When ordered NiBr0.5Cl1.5 (P1, no. 1) is calculated with rVV10 (remark: doubtful: it relaxed to a cell whose proportions differ from the given one's by over 8%), the mean atomic volume is 21.6 Å3/atom.

We ran DFT (r2SCAN) on Cu3NiV4O14 (P1) and found that its mean nearest-neighbour (NN) distance of nickel for a coordination number of 4 is 1.972 Å.

We ran PET-OMAD-S (machine-learned potential) on Pt2 Ru1 Sc3 (P4/mmm, no. 123) and found that its bulk modulus B_0 is 141 GPa.

When aluminum replacing zinc (site 2 of 4) in Hf3 V1 Zn8 (Cm, no. 8) (1 in 24) is calculated with vdW-DF-cx, the density of electronic states g(E) within roughly 0.4 eV on either side of the Fermi level is 0.698 states/eV per atom, the spin polarization around the Fermi energy is -18.94 %, the net spin magnetic moment per cell is 5.733 μB and the max. atomic spin moment m_s is 2.047 μB.

We ran DFT (PBEsol) on the (101) face of Fe3 Ta2 Zr1 (P4/mmm, no. 123) (11.6 Å film) and found that its γ_surf is 2.90 J m-2.

When Al2 Ga3 N1 P4 (C2, no. 5) is calculated with DFT (r2SCAN), the calculated E_gap is 1.85 eV.

We ran DFT (r2SCAN) on Ba4 F4 Na4 S3 Se1 (I4mm, no. 107) and found that its formation energy per atom is -2.65 eV/atom.

We ran MS1 on a neutral zinc antisite on the rhodium site in Rh1 Ta1 Zn2 (P4mm, no. 99) (32-atom cell, from the pure elements) (remark: doubtful: it includes the strain energy of another functional's geometry) and found that its defect formation energy is 1.47 eV.